formula  space group  theory  remark  enthalpy of formation [eV atom⁻¹]
ordered Sn₀.₅Ge₀.₅S₀.₂₅Se₀.₂₅Te₀.₅  Pm  LDA  doubtful: it includes the strain energy of another functional's geometry  -0.21
RuIr3Si8  C2/m  PBE  doubtful: it includes the strain energy of another functional's geometry  -0.42
Ba$_{2}$MgBr$_{6}$  P$\bar{3}$m1  WC  -  -2.18
TiTaSiGe  Pmmm  rev-vdW-DF2  -  -0.31
GeTiO$_{4}$  F$\bar{4}$3m  PBE  -  -2.28
ordered Si$_{2.5}$Ge$_{0.5}$C$_{2}$  Imm2  PBEsol  -  -0.01
PdAuSn8  C222  LAK  doubtful: it includes the strain energy of another functional's geometry  0.15
PbCaHf$_{2}$O$_{6}$  P4/mmm  PBE  -  -2.88